Simulation summary

LiCoAsO4 [Pnma]; r²SCAN+U; incompressibility 93 GPa
ordered Hf0.75Ti0.25C [Pm-3m]; DFT-r2SCAN; incompressibility 245 GPa